Simulation summary

h-BN (space group P63/mmc), B on N's site next to C on N's site, at the measured lattice, charge 0, spin 1/2, about C1 symmetry, nucleus: B with 2 N at 1.45 to 1.48 Å and 1 C at 1.61 Å, 3.36 Å from the atom with the most spin | DD-PBE0 on HSE06 geometries | isotropic component of the boron-11 hyperfine interaction: 31.5 MHz | dipolar hyperfine coupling T of ¹¹B (A∥ = a_iso + 2T): 3.72 MHz | ¹¹B quadrupolar coupling constant C_Q: 3.55 MHz | net unpaired spin inside the atomic Voronoi polyhedron: 0.039 electrons